DFT results

Na2SrSnI6 (R3) by HISS -> calculated widest gap near the Fermi level 3.963 eV, calculated gap between filled and empty levels 3.963 eV
orthorhombic ZnSiO$_{3}$ (Ibam), substitutional Ni impurity at the Si site (NiSi), 1 in 8 by AM05 -> calculated widest gap near the Fermi level 2.084 eV, calculated gap between filled and empty levels 0.000 eV